Calculated properties

## Mo(110) surface with a 1/2 ML (2×1) oxygen overlayer in threefold sites, surface Mo atom (bonded to H, O and 10 Mo, and to S of the adsorbate; 1.1 Å below the adsorbate-free surface's top heavy atom) beside reacted BuSH (split into C4H9S (on Mo) and H (on Mo)), coverage 0.89 per nm²
PBEsol ΔSCF on r2SCAN+rVV10 geometries results
remark: its lab check passed, but had no case like this; other products may be lower
core-level Mo 3d5/2 binding energy (from the Fermi level, calibrated to one measured line): 228.06 eV
core-level Mo 3d5/2 binding-energy shift (relative to the substrate's own line): 0.16 eV